When W on Hf's site in HfO2 (Pca21) (charge 0, spin 1, about C1 symmetry, nucleus: Hf with 7 O at 2.03 to 2.27 Å, 3.39 Å from the atom with the most spin) is calculated with PBEsol on HSE06 geometries (remark: the electron may be partly the host's own), the integrated spin magnetization in the atom's Voronoi volume is 0.010 electrons.

We ran HSE06 on iron incorporated on the silicon sublattice in zinc-blende Si0.5Ge0.5 (an ordered alloy, charge 0, spin 2, about C3v symmetry, nucleus: Ge with 4 Si at 2.39 to 2.40 Å, 6.06 Å from the atom with the most spin, mean of 6 alike) and found that its integrated spin magnetization in the atom's Voronoi volume is 0.014 electrons, its N_s↑ − N_s↓ in the atom's PAW sphere is 0.002 electrons and its l = 1 component of the spin population in the atom's PAW sphere is 0.007 electrons.

We ran PBEsol on HSE06 geometries on Be on Si's site in 3C-SiC (F-43m) (3C polytype, charge 0, spin 1, about C2v symmetry, nucleus: Si with 4 C at 1.86 to 1.89 Å, 3.66 Å from the atom with the most spin, mean of 2 alike) and found that its integrated spin magnetization in the atom's Voronoi volume is 0.002 electrons.

When a pair made of a gallium substitutional and nickel in an interstitial position in diamond cubic Si (charge 0, spin 1/2, about Cs symmetry, nucleus: Si with 1 Ni at 2.31 Å and 4 Si at 2.35 to 2.46 Å, 2.31 Å from the atom with the most spin) is calculated with PBEsol on HSE06 geometries, the integrated spin magnetization in the atom's Voronoi volume is 0.051 electrons.

When a pair made of zirconium incorporated on the yttrium sublattice and an yttrium vacancy in cubic Y2O3 (Ia-3) (charge -1, spin 1/2, on the Y site with 6 O at a mean 2.28 Å and the Y site with 6 O at a mean 2.28 Å, about C1 symmetry, nucleus: Y with 6 O at 2.20 to 2.37 Å, 2.28 Å from the atom with the most spin) is calculated with r2SCAN on HSE06 geometries (remark: this charge is never the stable one), the integrated spin magnetization in the atom's Voronoi volume is -0.011 electrons.

When ruthenium incorporated on the titanium sublattice in rutile (TiO2) (charge +2, spin 1, about C2 symmetry, nucleus: Ti with 6 O at 1.83 to 2.12 Å, 3.04 Å from the atom with the most spin, mean of 2 alike) is calculated with DD-PBE0 on HSE06 geometries, the integrated spin magnetization in the atom's Voronoi volume is 0.008 electrons.

We ran DD-PBE0 on HSE06 geometries on F on O's site next to La on Hf's site in HfZrO4 (Pc) (polar orthorhombic phase, Hf and Zr in alternate (001) planes, charge +1, spin 1/2, on the O site with 1 Hf and 2 Zr at a mean 2.11 Å, about C1 symmetry, nucleus: La with 7 O at 2.29 to 2.98 Å and 1 F at 2.45 Å, part of the defect, 2.32 Å from the atom with the most spin) (remark: a lower, rearranged state exists) and found that its integrated spin magnetization in the atom's Voronoi volume is 0.032 electrons.

We ran DD-PBE0 on HSE06 geometries on a ruthenium substitutional in diamond-cubic Ge (Fd-3m) (at the measured lattice, charge -1, spin 1/2, about C3v symmetry, nucleus: Ge with 4 Ge at 2.44 to 2.45 Å, 6.1 Å from the atom with the most spin, mean of 3 alike) (remark: sensitive to the k-mesh) and found that its integrated spin magnetization in the atom's Voronoi volume is 0.015 electrons.